formula & symmetry & system & functional & result & observed \\
\hline
Ni₃PdPt₂ & C2 & Ga-on-Ni substitution (site 3 of 3), 1 out of 18 & PBEsol & a-axis length 4.542 angstrom; b lattice parameter 7.983 angstrom; c-axis length 4.506 angstrom; average distance from the dopant site to its 12 nearest neighbors 2.646 angstrom; relative change in mean atomic volume 0.671 % & - \\
zircon-type lutetium orthovanadate & - & - & HSE06 & a-axis length 7.035 angstrom; c-axis length 6.210 angstrom & a = 7, c = 6.21 Å (ZrSiO4 type) \\
Ag3Al5 & P-4m2 & Cd substituting for Ag (next to 4 Ag and 8 Al), 1 in 12 & r2SCAN & a-axis length 4.050 angstrom; c-axis length 8.142 angstrom; average distance from the dopant site to its 12 nearest neighbors 2.912 angstrom; relative change in mean atomic volume 1.040 % & - \\
CoFeSb₂Ti₂ & P4̄m2 & W-on-Ti substitution, 1 out of 8 & PBEsol & a-axis length 4.123 angstrom; c-axis length 5.826 angstrom; average distance from the dopant site to its 4 nearest neighbors 2.457 angstrom; relative change in mean atomic volume -0.738 % & - \\